First-principles data

[GGA-PBEsol] TaSn2 [I4/mcm, No. 140], neutral Sn_{Ta}, Sn-rich case, periodic cell with 24 atoms: defect formation energy = 0.38 eV
[HSE] Mg3Hf2TiN6 [C2/m, No. 12], neutral Vac_{Mg} (site 2 of 2), relative to the pure elements, supercell of 36 atoms (remark: doubtful: it includes the strain energy of another functional's geometry): defect formation energy = 6.89 eV
[BEEF-vdW] Y8CoIn3 [P63mc, No. 186], neutral Vac_{Y} (site 2 of 4), relative to the pure elements, supercell of 24 atoms (remark: doubtful: it includes the strain energy of another functional's geometry): defect formation energy = 2.19 eV
[DFT-LDA] In2Al3P4Sb [Cm], neutral H interstitial, 30-atom cell, from the pure elements (remark: doubtful: it includes the strain energy of another functional's geometry): defect formation energy = 1.44 eV
[r²SCAN] Ni3CuAl4 [Im-3m], neutral Al-on-Cu antisite, 32-atom cell, from the pure elements: defect formation energy = 1.03 eV
[MACE-MPA-0 (machine-learned potential)] Pb2TiSnO6 [R3, No. 146], neutral Vac_{Pb} (site 2 of 2), relative to the pure elements, supercell of 30 atoms: defect formation energy = 4.55 eV
[r²SCAN+SOC] Hf6PtSn [Pm-3], neutral Sn-on-Pt antisite, 32-atom cell, from the pure elements (remark: doubtful: it includes the strain energy of another functional's geometry): defect formation energy = 0.69 eV
[HSE] WGeSi [I4mm, No. 107], neutral Vac_{W} (next to 5 Ge and 5 Si), relative to the pure elements, supercell of 36 atoms (remark: doubtful: it includes the strain energy of another functional's geometry): defect formation energy = 3.06 eV
[GGA-PBEsol] YPdAl5 [P4/mmm, No. 123], neutral Pd_{Al} (12-fold site), relative to the pure elements, supercell of 28 atoms: defect formation energy = -1.39 eV
[SCAN+rVV10] SnGe5Si2 [Amm2], neutral Ge vacancy (site 2 of 4), 32-atom cell, from the pure elements (remark: doubtful: it includes the strain energy of another functional's geometry): defect formation energy = 3.01 eV
[r²SCAN] Ni2AlO4 [I41/amd, No. 141], neutral Vac_{Ni}, relative to the pure elements, supercell of 28 atoms (remark: doubtful): defect formation energy = 3.60 eV
[r²SCAN] BaMo6Te8 [R-3], neutral Mo vacancy, 30-atom cell, from the pure elements: defect formation energy = 2.04 eV